Computed values

InAlO3 [No. 155] was studied in DFT-LDA (remark: doubtful), where its hole eff. mass (directional harmonic avg.) equals 1.857 m_e.

SiC [No. 187] was studied in PET-MAD-S 1.6 (machine-learned potential), where its relative energy vs. the R3m polymorph equals 1413 meV/atom.

Within SevenNet-0 (machine-learned potential), Nb2Se5 [No. 139] is found to have a GH of 14.82 GPa, an E_VRH of 40.46 GPa, an elastic constant C11 of 85.10 GPa, an elastic constant C12 of 62.86 GPa, an elastic constant C13 of 37.65 GPa and an elastic constant C33 of 46.77 GPa.

cubic ZnS was studied in r2SCAN0, where its calculated smallest direct gap equals 4.457 eV. Experiment gives ZnS (F-43m) a band gap of 3.68 eV (cubic, 298 K).

InGaAlP3 [No. 44] was studied in GGA-PBE, where its bulk modulus B0 equals 72 GPa.

Within AM05, Ag2In2Sn [No. 8] (remark: doubtful: the k-mesh, or the interpolation on it, may be too coarse) is found to have an electronic DOS in a window of about ±0.2 eV centered on the Fermi energy of 0.369 states/eV per atom.

Ga6AlAs7 [No. 160] (+1.5% [1-100] uniaxial strain) was studied in GGA-PBEsol, where its avg. transverse strain εT equals -0.341 %.

Within GGA-PBE, MnFe2Co [No. 10] is found to have a shortest bond length from Fe to its first coordination sphere of 2.434 Å and a first-shell Fe bond distance (max.) of 2.471 Å.